Relaxed structures from a DFT study of these cases:
- N on C's site with added H near the interface of nitrided SiO2 on the polar faces of 4H-SiC
- N on C's site near the interface of nitrided SiO2 on the polar faces of 4H-SiC

They can include metastable forms and reference structures, such as a clean host or a free molecule. Learned potentials proposed many of the starting structures, and made any amorphous part.

A periodic cell (C82H4N14O62Si122, charge +2), relaxed in r2SCAN:
284
Lattice="11.0972 0 0 -0.4268 11.089 0 -0.4669 -0.38 26.8402" pbc="T T T"
C 7.985 0.7 0.547
C 2.025 2.056 0.717
C 3.286 7.286 0.695
C 0.209 7.946 0.686
C 10.129 2.937 0.798
C 6.342 6.513 0.754
N 5.004 1.375 0.926
C 1.215 5.055 0.867
N 8.374 8.784 0.888
N 5.404 9.564 0.868
N 2.449 10.248 0.944
N 10.542 10.969 0.9
N 7.094 3.605 0.973
N 4.192 4.282 0.975
N 9.25 5.822 1.008
Si 7.103 10.005 1.249
Si 9.728 1.133 1.305
Si 6.679 1.9 1.348
Si 5.027 7.851 1.275
Si 1.993 8.549 1.328
Si 10.045 9.287 1.29
Si 1.575 0.322 1.357
Si 3.756 2.586 1.358
Si 0.763 3.329 1.424
Si 8.776 4.133 1.427
Si 5.841 4.775 1.431
Si 2.944 5.512 1.423
Si 8.049 7.074 1.4
Si 4.138 10.756 1.357
Si -0.159 6.247 1.463
C 9.682 1.131 3.216
C 6.708 1.854 3.244
C 4.992 7.771 3.199
C 1.991 8.495 3.231
C 10.124 9.236 3.211
C 7.127 10.026 3.187
C 1.576 0.376 3.252
C 3.711 2.589 3.261
C 0.744 3.332 3.296
C 8.83 4.086 3.3
C 5.854 4.826 3.303
C 2.881 5.561 3.296
C -0.121 6.285 3.319
C 7.979 7.055 3.28
C 4.141 10.731 3.251
Si 8.836 10.484 3.838
Si 6.275 0.138 3.871
Si 3.286 0.867 3.885
Si 0.298 1.602 3.879
Si 8.405 2.351 3.883
Si 5.425 3.087 3.892
Si 2.452 3.827 3.907
Si 10.545 4.559 3.917
Si 7.555 5.326 3.915
Si 4.582 6.061 3.898
Si 1.59 6.784 3.901
Si 9.688 7.536 3.898
Si 6.697 8.295 3.852
Si 3.709 9.004 3.855
Si 0.72 9.736 3.866
C 6.274 0.136 5.783
C 3.288 0.871 5.788
C 0.298 1.605 5.78
C 8.41 2.349 5.785
C 5.43 3.091 5.79
C 2.445 3.833 5.8
C 10.547 4.567 5.804
C 7.555 5.322 5.803
C 4.578 6.061 5.795
C 1.585 6.788 5.8
C 9.686 7.535 5.794
C 6.692 8.28 5.771
C 3.709 9.002 5.774
C 0.725 9.734 5.774
C 8.834 10.477 5.755
Si 1.58 0.369 6.386
Si 9.687 1.108 6.383
Si 6.705 1.858 6.405
Si 3.726 2.599 6.4
Si 0.733 3.333 6.398
Si 8.83 4.082 6.396
Si 5.85 4.821 6.41
Si 2.874 5.562 6.404
Si -0.131 6.302 6.399
Si 7.976 7.047 6.405
Si 4.992 7.782 6.405
Si 2.006 8.511 6.405
Si 10.115 9.255 6.398
Si 7.126 9.996 6.394
Si 4.139 10.728 6.399
C 1.582 0.364 8.283
C 9.687 1.104 8.274
C 6.703 1.861 8.307
C 3.73 2.603 8.292
C 0.733 3.335 8.293
C 8.824 4.087 8.281
C 5.845 4.82 8.312
C 2.874 5.563 8.3
C -0.136 6.308 8.292
C 7.977 7.044 8.312
C 4.988 7.777 8.315
C 2.003 8.511 8.323
C 10.117 9.258 8.309
C 7.125 9.993 8.302
C 4.137 10.726 8.314
Si -0.121 -0.105 8.918
Si 7.983 0.629 8.923
Si 4.995 1.368 8.928
Si 2.032 2.08 8.876
Si 10.09 2.837 8.858
Si 7.128 3.592 8.926
Si 4.142 4.326 8.937
Si 1.16 5.092 8.88
Si 9.262 5.803 8.92
Si 6.269 6.544 8.932
Si 3.285 7.28 8.94
Si 0.29 8.021 8.932
Si 8.407 8.77 8.926
Si 5.42 9.495 8.934
Si 2.428 10.235 8.934
C 10.083 2.835 10.719
C -0.113 -0.097 10.841
C 7.984 0.633 10.834
C 4.988 1.368 10.837
C 2.043 2.07 10.752
C 7.133 3.598 10.834
C 1.161 5.104 10.755
C 9.266 5.802 10.837
C 6.269 6.545 10.843
C 8.411 8.777 10.836
C 5.413 9.485 10.849
C 4.141 4.331 10.862
C 3.272 7.275 10.884
C 0.282 8.018 10.878
C 2.421 10.226 10.882
Si 0.725 3.332 11.148
Si 9.701 1.146 11.428
Si 6.697 1.874 11.438
Si 8.859 4.062 11.431
Si 7.984 7.046 11.43
Si 1.983 8.498 11.431
Si 7.12 10.002 11.449
Si 4.147 10.732 11.448
Si 1.583 0.402 11.472
Si 3.702 2.602 11.458
Si 5.86 4.821 11.474
Si 2.837 5.535 11.478
Si -0.128 6.267 11.468
Si 4.99 7.755 11.479
Si 10.109 9.282 11.451
C 0.734 3.324 12.88
C 9.724 1.167 13.339
C 6.677 1.882 13.315
C 7.987 7.059 13.307
C 7.113 10.006 13.347
C 3.683 2.618 13.381
C 8.897 4.051 13.363
C 5.896 4.834 13.4
C 2.817 5.523 13.433
C -0.131 6.264 13.439
C 4.945 7.723 13.416
N 1.962 8.503 13.38
C 10.126 9.297 13.388
C 4.125 10.708 13.352
C 1.603 0.406 13.503
Si 0.341 1.841 13.903
Si 8.399 2.356 13.936
Si 2.205 3.731 13.903
Si -0.384 4.37 13.905
Si 7.652 5.326 13.925
Si 3.709 8.997 13.913
Si 6.261 0.162 13.957
Si 3.345 0.901 14.015
Si 5.423 3.129 14.002
Si 9.662 7.572 13.951
Si 6.693 8.269 13.979
Si 0.706 9.763 13.983
Si 8.8 10.561 13.954
Si 4.551 5.957 14.068
Si 1.543 6.688 14.086
C 0.728 3.298 15.21
O 7.941 5.452 15.542
H 6.697 8.252 15.461
O 3.44 8.94 15.517
O 3.632 0.95 15.647
O 8.39 2.181 15.575
O 8.566 10.731 15.594
N 6.298 0.404 15.7
O 4.519 5.68 15.707
N 9.523 7.771 15.671
N 5.37 3.105 15.761
N 1.577 6.841 15.85
N 0.758 9.504 15.872
Si 7.923 0.749 16.215
Si 5.06 1.467 16.314
H 0.708 3.272 16.299
H 0.939 10.432 16.275
Si 8.959 6.313 16.444
Si 2.198 8.368 16.354
O 10.34 5.453 16.72
Si 5.01 4.5 16.751
Si 10.387 8.748 16.764
Si 0.579 6.251 17.218
O 6.129 5.199 17.701
O 8.204 6.823 17.742
O 0.041 7.706 17.741
O 7.916 0.856 17.788
O 3.92 3.935 17.846
O 9.761 9.733 17.845
O 4.909 1.519 17.923
O 2.643 8.398 17.857
Si 6.865 6.37 18.541
O 1.169 5.665 18.612
O 5.937 7.688 18.706
O 0.295 0.656 18.823
Si 4.005 2.595 18.779
O 2.522 1.983 18.959
Si 7.612 0.4 19.307
O 6.025 10.349 19.343
O 2.061 10.411 19.318
Si 10.011 10.501 19.266
Si 2.482 8.854 19.41
Si 1.734 0.742 19.585
O 9 -0.226 19.811
Si 5.546 8.847 19.78
O 7.453 5.816 19.922
O 3.953 8.796 20.041
O 7.41 1.759 20.141
O 10.151 6.212 20.108
Si 0.689 6.362 20.063
O 1.431 7.831 20.095
O 4.629 2.813 20.233
O -0.366 9.816 20.57
Si 8.809 5.527 20.768
O 8.929 3.903 20.879
O 1.443 0.849 21.178
O 6.255 8.443 21.159
Si 7.916 2.723 21.362
O 1.206 5.638 21.405
Si 5.128 2.623 21.764
O 6.545 3.4 21.915
Si 0.219 10.672 21.857
O 5.445 1.078 22.156
O 8.573 6.172 22.214
O 7.603 10.428 22.164
O 8.65 1.84 22.504
Si 6.616 9.209 22.527
O 10.528 0.06 22.774
O 3.974 3.12 22.757
O 1.268 9.892 22.805
Si 8.97 0.333 23.014
Si 1.3 5.776 23.019
O 5.306 9.811 23.244
O 2.351 6.923 23.444
Si 5.279 0.239 23.536
Si 7.731 6.617 23.505
O 7.343 8.172 23.48
O 1.831 4.369 23.57
O 6.401 5.707 23.66
O -0.102 6.127 23.728
O 3.715 0.227 23.858
Si 3.187 3.657 24.055
Si 2.044 10.353 24.169
O 8.622 0.009 24.576
O 4.596 7.314 24.695
O 6.138 0.866 24.778
O 4.209 4.674 24.787
Si 5.304 5.858 24.829
O 8.638 6.524 24.816
Si 3.001 7.521 24.793
O 2.587 9.057 24.938
O 1.505 0.124 25.126
O 2.654 2.524 25.078
Si 10.13 6.046 25.097
O -0.055 2.151 25.205
O 8.268 2.366 25.347
Si 7.598 0.866 25.515
O 9.99 4.464 25.46
Si 1.422 1.647 25.681
Si 9.735 2.907 25.817
O 2.529 6.696 26.118
O -0.283 7.141 26.118
O 6.14 5.86 26.207
H 0.793 4.68 26.616

A periodic cell (C82H4N14O62Si122, charge +2), relaxed in r2SCAN:
284
Lattice="11.0972 0 0 -0.4268 11.089 0 -0.4669 -0.38 26.8402" pbc="T T T"
C 7.984 0.701 0.548
C 2.025 2.058 0.717
C 3.287 7.288 0.699
C 0.208 7.949 0.692
C 10.129 2.938 0.799
C 6.342 6.515 0.756
N 5.004 1.377 0.927
C 1.215 5.058 0.867
N 8.374 8.786 0.89
N 5.405 9.566 0.869
N 2.449 10.249 0.945
N 10.543 10.971 0.901
N 7.094 3.607 0.975
N 4.192 4.284 0.976
N 9.251 5.824 1.01
Si 9.728 1.135 1.307
Si 6.68 1.902 1.35
Si 5.028 7.853 1.277
Si 1.993 8.551 1.331
Si 10.045 9.289 1.293
Si 7.103 10.007 1.25
Si 1.576 0.324 1.358
Si 3.756 2.588 1.359
Si 0.763 3.331 1.424
Si 8.776 4.135 1.428
Si 5.842 4.776 1.433
Si 2.944 5.514 1.425
Si 8.049 7.076 1.402
Si 4.138 10.758 1.358
Si -0.158 6.249 1.466
C 9.683 1.133 3.217
C 6.709 1.856 3.246
C 4.994 7.772 3.2
C 1.992 8.497 3.233
C 10.125 9.239 3.213
C 7.128 10.028 3.188
C 1.577 0.378 3.253
C 3.712 2.591 3.262
C 0.745 3.333 3.296
C 8.831 4.087 3.301
C 5.855 4.828 3.304
C 2.882 5.563 3.298
C -0.12 6.287 3.322
C 7.98 7.057 3.282
C 4.141 10.733 3.252
Si 8.837 10.486 3.84
Si 6.276 0.14 3.873
Si 3.287 0.869 3.886
Si 0.299 1.604 3.88
Si 8.406 2.352 3.884
Si 5.426 3.089 3.894
Si 2.453 3.828 3.908
Si 10.546 4.56 3.918
Si 7.556 5.328 3.916
Si 4.583 6.062 3.899
Si 1.591 6.786 3.902
Si 9.689 7.538 3.9
Si 6.699 8.297 3.854
Si 3.71 9.005 3.857
Si 0.721 9.738 3.868
C 6.275 0.137 5.784
C 3.289 0.873 5.789
C 0.299 1.606 5.781
C 8.411 2.35 5.786
C 5.431 3.093 5.791
C 2.447 3.834 5.801
C 10.548 4.568 5.806
C 7.557 5.324 5.805
C 4.58 6.063 5.795
C 1.587 6.79 5.801
C 9.688 7.537 5.795
C 6.694 8.282 5.772
C 3.711 9.004 5.775
C 0.726 9.736 5.775
C 8.836 10.479 5.757
Si 1.581 0.37 6.388
Si 9.688 1.11 6.385
Si 6.706 1.859 6.406
Si 3.727 2.599 6.401
Si 0.735 3.334 6.399
Si 8.832 4.083 6.398
Si 5.852 4.823 6.41
Si 2.876 5.563 6.404
Si -0.129 6.304 6.4
Si 7.978 7.049 6.406
Si 4.994 7.784 6.405
Si 2.007 8.513 6.406
Si 10.116 9.258 6.399
Si 7.128 9.998 6.395
Si 4.141 10.729 6.4
C 1.584 0.366 8.283
C 9.689 1.105 8.276
C 6.706 1.863 8.309
C 3.732 2.603 8.293
C 0.735 3.336 8.294
C 8.827 4.089 8.283
C 5.847 4.821 8.312
C 2.876 5.563 8.299
C -0.134 6.31 8.293
C 7.98 7.045 8.313
C 4.992 7.778 8.313
C 2.005 8.513 8.323
C 10.119 9.26 8.31
C 7.127 9.995 8.302
C 4.139 10.728 8.314
Si -0.119 -0.103 8.921
Si 7.986 0.63 8.925
Si 4.998 1.369 8.929
Si 2.034 2.081 8.879
Si 10.092 2.838 8.861
Si 7.13 3.593 8.928
Si 4.145 4.326 8.935
Si 1.161 5.092 8.879
Si 9.265 5.805 8.921
Si 6.272 6.545 8.931
Si 3.288 7.281 8.935
Si 0.292 8.024 8.932
Si 8.409 8.772 8.928
Si 5.422 9.497 8.933
Si 2.43 10.238 8.935
C 10.085 2.837 10.721
C -0.111 -0.095 10.841
C 7.987 0.635 10.836
C 4.991 1.369 10.839
C 2.044 2.069 10.754
C 7.136 3.599 10.837
C 1.162 5.105 10.755
C 9.269 5.804 10.84
C 6.273 6.545 10.841
C 8.414 8.779 10.835
C 5.415 9.486 10.848
C 4.145 4.33 10.86
C 3.276 7.276 10.875
C 0.285 8.022 10.877
C 2.424 10.229 10.881
Si 0.728 3.331 11.15
Si 9.705 1.147 11.432
Si 6.701 1.874 11.44
Si 8.864 4.064 11.435
Si 7.986 7.05 11.43
Si 1.988 8.502 11.425
Si 7.122 10.003 11.45
Si 4.148 10.732 11.45
Si 1.584 0.4 11.485
Si 3.704 2.6 11.458
Si 5.864 4.822 11.472
Si 2.843 5.537 11.461
Si -0.125 6.275 11.463
Si 4.994 7.755 11.473
Si 10.11 9.288 11.459
C 0.734 3.325 12.883
C 9.727 1.171 13.342
C 6.68 1.882 13.317
C 7.987 7.058 13.304
C 7.113 10.007 13.348
C 3.686 2.617 13.381
C 8.902 4.055 13.37
C 5.899 4.831 13.404
C 2.824 5.524 13.421
C 4.951 7.721 13.412
N 1.976 8.489 13.357
C 10.123 9.305 13.383
C 4.125 10.706 13.354
C 1.603 0.399 13.501
C -0.128 6.277 13.455
Si 0.35 1.834 13.909
Si 8.404 2.357 13.941
Si 2.208 3.725 13.897
Si -0.377 4.371 13.913
Si 7.656 5.329 13.928
Si 3.71 8.993 13.911
Si 6.261 0.16 13.96
Si 3.338 0.895 14.021
Si 5.424 3.123 14.002
Si 4.56 5.957 14.047
Si 1.56 6.724 14
Si 9.653 7.589 13.956
Si 6.696 8.27 13.977
Si 8.802 10.562 13.954
Si 0.695 9.759 14.053
C 0.739 3.304 15.212
O 7.925 5.454 15.548
H 6.69 8.249 15.459
O 3.438 8.905 15.51
O 3.644 0.957 15.644
O 8.392 2.182 15.579
O 8.563 10.73 15.593
N 6.302 0.404 15.702
O 4.449 5.66 15.706
N 9.492 7.771 15.671
N 5.377 3.106 15.762
N 0.738 9.346 15.768
N 1.748 6.728 15.916
H 2.64 6.216 16.047
Si 7.927 0.747 16.217
Si 5.063 1.464 16.316
H 0.725 3.269 16.302
Si 8.936 6.332 16.443
Si 2.134 8.502 16.362
O 10.321 5.453 16.722
Si 10.442 8.778 16.692
Si 5.008 4.484 16.753
Si 0.541 6.213 17.279
O 6.112 5.215 17.687
O 0.086 7.704 17.676
O 7.911 0.857 17.79
O 3.908 3.935 17.843
O 8.199 6.815 17.76
O 9.8 9.702 17.829
O 4.903 1.525 17.925
O 2.637 8.442 17.851
Si 6.854 6.372 18.548
O 1.154 5.638 18.65
O 5.924 7.686 18.71
O 0.267 0.668 18.844
Si 3.993 2.591 18.782
O 2.507 1.994 18.97
Si 10.013 10.478 19.244
Si 7.613 0.38 19.304
O 6.002 10.352 19.339
Si 2.47 8.873 19.412
O 2.057 10.429 19.356
Si 1.71 0.754 19.591
Si 5.531 8.849 19.781
O 8.558 10.795 19.783
O 7.436 5.804 19.928
O 3.939 8.786 20.046
O 7.433 1.737 20.148
O 10.139 6.219 20.111
Si 0.676 6.371 20.094
O 1.42 7.832 20.081
O 4.63 2.818 20.23
O -0.366 9.811 20.566
Si 8.797 5.523 20.771
O 8.93 3.9 20.875
O 1.419 0.863 21.187
O 6.246 8.448 21.158
Si 7.925 2.713 21.363
O 1.197 5.647 21.427
Si 5.13 2.625 21.762
O 6.551 3.393 21.907
Si 0.211 10.671 21.852
O 5.441 1.08 22.156
O 8.568 6.167 22.217
O 7.589 10.44 22.161
O 8.662 1.842 22.511
Si 6.61 9.215 22.524
O 10.52 0.038 22.78
O 3.979 3.129 22.757
O 1.269 9.895 22.799
Si 8.967 0.33 23.017
Si 1.298 5.78 23.041
O 5.301 9.812 23.247
Si 5.275 0.242 23.537
Si 7.727 6.622 23.506
O 2.352 6.927 23.453
O 7.345 8.178 23.473
O 1.832 4.37 23.581
O 6.396 5.714 23.661
O -0.105 6.131 23.741
O 3.712 0.233 23.856
Si 3.191 3.659 24.058
Si 2.04 10.357 24.163
O 8.616 0.005 24.578
O 4.597 7.319 24.704
O 6.135 0.869 24.778
O 4.209 4.677 24.792
Si 5.303 5.862 24.834
O 8.632 6.531 24.818
Si 3.002 7.529 24.8
O 2.586 9.065 24.938
O 1.501 0.128 25.123
O 2.659 2.523 25.079
Si 10.121 6.049 25.107
O -0.053 2.158 25.206
O 8.268 2.364 25.348
Si 7.595 0.865 25.517
O 9.981 4.466 25.464
Si 1.422 1.649 25.68
Si 9.734 2.908 25.819
O 2.526 6.703 26.122
O -0.288 7.144 26.124
O 6.142 5.862 26.209
H 0.792 4.683 26.617

A periodic cell (C82H4N14O62Si122, charge +2), relaxed in r2SCAN:
284
Lattice="11.0972 0 0 -0.4268 11.089 0 -0.4669 -0.38 26.8402" pbc="T T T"
C 7.988 0.702 0.549
C 2.028 2.058 0.716
C 3.29 7.288 0.695
C 0.212 7.947 0.689
C 10.132 2.938 0.8
C 6.345 6.514 0.754
N 5.007 1.376 0.927
C 1.218 5.057 0.868
N 8.377 8.785 0.89
N 5.408 9.565 0.869
N 2.452 10.248 0.944
N 10.545 10.97 0.901
N 7.097 3.606 0.975
N 4.195 4.283 0.975
N 9.253 5.822 1.01
Si 9.731 1.134 1.307
Si 5.031 7.851 1.276
Si 1.997 8.55 1.33
Si 10.048 9.287 1.292
Si 7.106 10.006 1.251
Si 1.578 0.323 1.357
Si 6.682 1.901 1.351
Si 3.759 2.587 1.359
Si 0.766 3.33 1.425
Si 8.779 4.134 1.429
Si 5.844 4.775 1.432
Si 2.947 5.513 1.424
Si 8.052 7.075 1.401
Si 4.141 10.756 1.358
Si -0.156 6.248 1.465
C 9.685 1.131 3.217
C 6.711 1.854 3.247
C 4.996 7.771 3.2
C 1.994 8.495 3.233
C 10.127 9.237 3.213
C 7.13 10.026 3.188
C 1.579 0.376 3.253
C 3.714 2.589 3.262
C 0.747 3.332 3.297
C 8.833 4.086 3.302
C 5.857 4.826 3.304
C 2.884 5.562 3.297
C -0.118 6.285 3.321
C 7.982 7.055 3.281
C 4.144 10.731 3.252
Si 8.839 10.484 3.841
Si 6.278 0.137 3.873
Si 3.288 0.867 3.886
Si 0.301 1.602 3.881
Si 8.408 2.35 3.885
Si 5.428 3.087 3.894
Si 2.455 3.827 3.909
Si 10.548 4.558 3.919
Si 7.558 5.326 3.916
Si 4.585 6.061 3.9
Si 1.593 6.784 3.903
Si 9.691 7.536 3.9
Si 6.701 8.295 3.854
Si 3.712 9.003 3.857
Si 0.723 9.736 3.868
C 6.276 0.135 5.785
C 3.291 0.87 5.79
C 0.301 1.604 5.782
C 8.413 2.348 5.787
C 5.433 3.09 5.791
C 2.448 3.832 5.801
C 10.549 4.566 5.807
C 7.558 5.321 5.805
C 4.581 6.06 5.796
C 1.588 6.787 5.802
C 9.689 7.534 5.796
C 6.695 8.279 5.773
C 3.712 9.001 5.776
C 0.728 9.733 5.776
C 8.837 10.476 5.758
Si 1.582 0.367 6.388
Si 9.69 1.107 6.385
Si 6.707 1.857 6.407
Si 3.729 2.597 6.402
Si 0.736 3.332 6.4
Si 8.833 4.081 6.399
Si 5.853 4.82 6.412
Si 2.877 5.56 6.406
Si -0.128 6.301 6.402
Si 7.979 7.046 6.408
Si 4.995 7.78 6.407
Si 2.008 8.51 6.407
Si 10.118 9.254 6.401
Si 7.129 9.995 6.396
Si 4.142 10.726 6.401
C 1.585 0.362 8.285
C 9.689 1.102 8.277
C 6.706 1.859 8.31
C 3.733 2.6 8.293
C 0.736 3.333 8.294
C 8.827 4.086 8.284
C 5.848 4.818 8.314
C 2.877 5.561 8.301
C -0.133 6.307 8.295
C 7.98 7.041 8.315
C 4.991 7.775 8.316
C 2.006 8.509 8.325
C 10.12 9.256 8.312
C 7.128 9.992 8.303
C 4.139 10.724 8.316
Si -0.119 -0.106 8.922
Si 7.986 0.627 8.925
Si 4.998 1.366 8.929
Si 2.035 2.079 8.879
Si 10.092 2.835 8.862
Si 7.131 3.589 8.929
Si 4.146 4.323 8.937
Si 1.162 5.089 8.882
Si 9.265 5.801 8.924
Si 6.272 6.542 8.934
Si 3.287 7.277 8.941
Si 0.293 8.019 8.937
Si 8.41 8.768 8.929
Si 5.423 9.493 8.934
Si 2.43 10.233 8.937
C 10.085 2.833 10.723
C -0.111 -0.099 10.842
C 7.987 0.631 10.836
C 4.991 1.365 10.841
C 2.045 2.067 10.752
C 7.136 3.594 10.837
C 1.163 5.101 10.756
C 9.269 5.8 10.843
C 6.272 6.541 10.847
C 8.413 8.774 10.836
C 4.146 4.326 10.859
C 3.274 7.272 10.885
C 0.285 8.017 10.885
C 5.415 9.482 10.851
C 2.422 10.224 10.885
Si 0.728 3.329 11.151
Si 9.706 1.143 11.432
Si 6.7 1.87 11.441
Si 8.862 4.059 11.437
Si 7.987 7.045 11.434
Si 1.985 8.496 11.439
Si 7.123 9.999 11.448
Si 4.147 10.728 11.444
Si 1.584 0.401 11.483
Si 3.703 2.599 11.459
Si 5.863 4.816 11.475
Si 2.842 5.529 11.475
Si -0.123 6.266 11.476
Si 4.992 7.751 11.476
Si 10.11 9.283 11.459
C 0.733 3.321 12.883
C 9.725 1.165 13.345
C 6.677 1.876 13.32
C 7.988 7.054 13.312
C 7.113 10.004 13.349
C 3.687 2.613 13.383
C 8.898 4.047 13.373
C 5.899 4.828 13.399
C 2.827 5.511 13.42
C -0.121 6.267 13.446
C 4.943 7.719 13.43
N 1.982 8.498 13.396
C 10.123 9.299 13.378
C 4.122 10.701 13.359
C 1.601 0.407 13.488
Si 0.349 1.836 13.909
Si 8.402 2.349 13.942
Si 2.207 3.728 13.901
Si -0.38 4.37 13.908
Si 7.652 5.322 13.932
Si 3.686 8.987 13.857
Si 6.263 0.156 13.955
Si 3.332 0.898 14.017
Si 5.423 3.124 14.002
Si 9.667 7.576 13.957
Si 6.698 8.267 13.976
Si 8.807 10.553 13.951
Si 4.551 5.942 14.067
Si 1.565 6.674 14.092
Si 0.686 9.78 14.054
C 0.733 3.303 15.213
H 6.682 8.259 15.462
O 3.352 8.925 15.544
O 3.651 0.939 15.641
O 8.381 2.158 15.58
O 7.927 5.449 15.552
O 8.573 10.707 15.599
N 6.293 0.373 15.709
O 4.538 5.676 15.707
N 9.484 7.772 15.678
N 5.381 3.101 15.763
N 1.646 6.752 15.842
N 0.684 9.454 15.77
Si 7.928 0.723 16.22
H 4.047 9.168 16.179
Si 5.063 1.469 16.313
H 0.719 3.27 16.303
Si 8.927 6.335 16.45
Si 1.871 8.372 16.469
Si 10.404 8.824 16.663
Si 5.011 4.493 16.755
O 10.312 5.494 16.763
Si 0.612 6.207 17.171
O 0.304 7.811 17.561
O 6.118 5.194 17.72
O 7.918 0.83 17.791
O 3.912 3.925 17.838
O 8.185 6.828 17.759
O 2.743 8.534 17.804
O 4.898 1.51 17.921
O 9.733 9.595 17.892
O 1.147 5.665 18.6
Si 6.852 6.368 18.555
O 5.923 7.69 18.709
O 0.286 0.587 18.792
Si 3.984 2.583 18.773
O 2.494 1.987 18.946
Si 7.623 0.385 19.316
Si 10.008 10.439 19.261
Si 2.509 8.878 19.39
O 6.02 10.346 19.351
O 2.095 10.433 19.384
Si 1.71 0.739 19.569
O 9.003 -0.26 19.812
Si 5.551 8.843 19.799
O 7.443 5.825 19.939
Si 0.686 6.376 20.048
O 1.438 7.836 20.019
O 7.436 1.753 20.138
O 10.145 6.238 20.088
O 3.96 8.777 20.061
O 4.614 2.795 20.227
O -0.365 9.787 20.583
Si 8.81 5.542 20.767
O 8.934 3.917 20.876
O 1.386 0.874 21.157
O 6.271 8.44 21.17
Si 7.926 2.728 21.356
O 1.203 5.673 21.398
Si 5.13 2.618 21.754
O 6.545 3.401 21.892
Si 0.209 10.678 21.85
O 5.457 1.077 22.153
O 8.586 6.188 22.215
O 7.591 10.446 22.168
O 8.657 1.852 22.506
Si 6.621 9.217 22.537
O 10.522 0.051 22.779
O 3.983 3.116 22.754
O 1.278 9.916 22.793
Si 8.969 0.343 23.018
Si 1.304 5.789 23.015
O 5.305 9.811 23.248
O 2.355 6.933 23.443
Si 5.284 0.244 23.536
O 1.841 4.375 23.544
Si 7.74 6.628 23.507
O 7.358 8.185 23.489
O 6.408 5.72 23.656
O -0.095 6.129 23.731
O 3.721 0.242 23.857
Si 3.191 3.663 24.045
Si 2.048 10.366 24.161
O 8.623 0.016 24.579
O 4.601 7.322 24.694
O 6.141 0.87 24.779
O 4.212 4.683 24.775
Si 5.308 5.865 24.825
O 8.644 6.526 24.818
Si 3.005 7.532 24.792
O 2.591 9.068 24.929
O 1.51 0.133 25.123
O 2.65 2.539 25.074
Si 10.136 6.048 25.1
O -0.055 2.153 25.206
O 8.268 2.372 25.351
Si 7.6 0.871 25.519
O 9.995 4.466 25.463
Si 1.424 1.654 25.68
Si 9.737 2.91 25.82
O 2.533 6.706 26.117
O -0.278 7.143 26.121
O 6.141 5.861 26.205
H 0.795 4.681 26.618
